Calculated properties

Crystal & System & Functional & Remark & Core-level Cu 2p3/2 binding energy (from the Fermi level, calibrated to one measured line) [eV] & Core-level Cu 2p3/2 binding-energy shift (relative to the substrate's own line) [eV] \\
\hline
bare (111)-oriented copper surface & surface Cu atom (bonded to H and 9 Cu; 0.1 Å below the adsorbate-free surface's top heavy atom; one of 2 alike) beside the adsorbed product of the step SiH3(NiPr2) → SiH3* + NiPr2*, surface concentration Γ = 1.14 nm⁻² & RPBE ΔSCF on r2SCAN+rVV10 geometries & its lab check passed, but had no case like this; the product may have lower forms & 932.67 & -0.14 \\